Computed values

DFT (r2SCAN) predicts that Cr3Pt (Cmcm) has a formation energy of -0.12 eV per atom.
r²SCAN+U+rVV10 predicts that Na₅CrCl₈ (Cmmm, No. 65) (remark: the magnetic order is undecided) has a magnetic moment of 0.21 μB per atom.
DFT (r2SCAN) predicts that Pb₇Th₃Si₆O₂₅ (P3, No. 143) has a magnetic moment of 0.00 μB per atom.
r²SCAN+U gives UO₂ (Pnma, No. 62) a magnetic moment of 0.00 μB per atom.